hydrogen interstitial (H_i) in a-In-Si-Zn-O with In:Si:Zn = 3:1:2, independent structural model 4 with 145 atoms
functional: HSE06 (relaxed in HSE06)
remark: a learned potential made the glass; the activation energy is too high, to judge by measurements on In-Ga-Zn oxides
long-range diffusion barrier relative to the most stable site, q = +1: 1.16 eV

hydrogen interstitial (H_i) in a-In-Ga-Sn-O with In:Ga:Sn = 4:1:1, independent structural model 5 with 155 atoms
functional: DD-PBE0
remark: a learned potential made the glass; the activation energy is too high, to judge by measurements on In-Ga-Zn oxides
long-range diffusion barrier relative to the most stable site, q = +1: 1.43 eV